| crystal | symmetry | method | remark | energy of mixing from AgNbSe3 and AgNbS3 in the Cmcm structure [meV/atom] |
|---|---|---|---|---|
| ordered AgNbSe0.5S2.5 | Cm | HSE06 hybrid DFT | doubtful: it includes the strain energy of another functional's geometry | 2.860 |